Calculated properties

the Ge/Si(001) heterostructure with an interfacial Ge or Si atom replaced by Zn (areal density 1.69 × 10¹⁴ cm⁻²) was studied in HSE06, where its interface segregation energy E_seg with respect to bulk Si equals -0.92 eV, its interface segregation energy E_seg with respect to bulk Ge equals 0.11 eV and its impurity energy in bulk germanium relative to bulk silicon equals -1.04 eV.

Within r2SCAN, AlN(000-1) with an IrGa overlayer is found to have an interface energy of 1.65 J m⁻².

Within r2SCAN+rVV10, I-42d AgGaTe2(110) on F-43m InAs(110) is found to have a work of separation W_sep of 1.01 J m⁻², a shortest interatomic distance across the interface of 2.44 Å and an interfacial dipole of 0.10 eV.

Al(111) on top of valentinite-structured Sb2O3(100) was studied in r2SCAN+rVV10 with HSE06 band edges, where its n-type Schottky barrier height equals 1.17 eV.

the cubic Si(100)/hexagonal GaN(11-20) heterojunction was studied in r2SCAN+rVV10 with HSE06 band edges, where its band offset VBM(Si) − VBM(GaN) equals 2.13 eV and its band offset CBM(Si) − CBM(GaN) equals 0.04 eV. When the interface of GaN with Si is measured, the valence band offset is 1.8 eV (in size) and the conduction band offset is 0.5 eV (in size).

Within r2SCAN+rVV10, Ce(111) on top of B-terminated aluminium diboride-structured HfB2(0001) is found to have an ideal work of separation of 6.10 J m⁻², a min(W_sep, 2γ_metal) of 2.87 J m⁻², an equilibrium contact angle of 0 degrees and an equilibrium interfacial distance d0 of 2.03 Å.

the cubic Ge(111)/cubic Mg2Si(111) heterojunction was studied in r2SCAN+rVV10 with HSE06 band edges, where its band offset VBM(Ge) − VBM(Mg2Si) equals 0.51 eV and its band offset CBM(Ge) − CBM(Mg2Si) equals 0.64 eV.

a tetragonal MoB(001) contact on hexagonal CdSe(10-10) was studied in r2SCAN+rVV10 with HSE06 band edges (remark: this method failed a lab check: a barrier's change between two metals on one substrate), where its n-type Schottky barrier height equals 0.11 eV and its p-type Schottky barrier height equals 1.35 eV.

the cubic ZnSe(110)/cubic Ge(110) heterojunction was studied in r2SCAN+rVV10, where its band offset VBM(ZnSe) − VBM(Ge) equals -1.36 eV. When the interface of Ge with ZnSe is measured, the valence band offset is 1.52 eV (Ge's edge is the higher).

Within HSE06 + SOC, In0.75Ga0.25As/InAs0.125P0.875, coherently strained to (001)-oriented GaSb is found to have a band offset CBM(InAs0.125P0.875) − CBM(In0.75Ga0.25As) of 0.413 eV, a band offset VBM(In0.75Ga0.25As) − VBM(InAs0.125P0.875) of 0.252 eV, a theoretical Eg(In0.75Ga0.25As) of 0.194 eV and a theoretical Eg(InAs0.125P0.875) of 0.858 eV.

the GaSb/Y0.7Al0.3O1.09N0.27 interface was studied in r2SCAN (remark: a learned potential made the glass; this method failed its lab check), where its gate insulator density ρ_ins equals 4.509 g/cc and its insulator's high-frequency relative permittivity ε∞ equals 3.971.

a crystalline TiN/Al2O3 gate stack, with 7 interfacial O atoms per nm² was studied in r2SCAN (remark: a learned potential made the glass), where its vacuum work function of the separated metal slab equals 5.687 eV.